Computed values

Compound  Case  Method  Remark  Result
bare Mo(110) slab  reaction C4H10O3P* → C4H10O2P* + O* at a full inhibitor layer of butylphosphonic acid (bound by BuPO3H2 → PC4H10O3* + ½ H2; 5.9 per nm²), lateral cell area: 1.54 nm²  transition-state theory on optB88-vdW//r²SCAN+rVV10  r2SCAN+rVV10 missed its lab check on layers' densities and losses; a structure isn't fully relaxed; other bonds change too; the products may lie far above their lowest places  log10 k$_{r}$ (reverse reaction, k$_{r}$ in s⁻¹) at 250 °C 0.8
bare W(110) slab  reaction MoF6 → MoF5* + F* at a full inhibitor layer of pyridine (bound by pyridine → C5H4N* + ½ H2; 4.7 per nm²), less one molecule per cell,, 10 Pa gas pressure, 1.48 nm² cell  transition-state theory on optB88-vdW//r²SCAN+rVV10  not checked against measurements; from a constrained structure, not a true saddle; the inhibitors move aside, over an unknown barrier; the rate leaves out the wait in a deeper state, so may be far too fast; the top may be a constrained point on the way into the layer; with estimated vibrations  log10 k$_{r}$ (reverse reaction, k$_{r}$ in s⁻¹) at 400 °C 4.2; log10 of the reactive uptake coefficient at 400 °C 0.0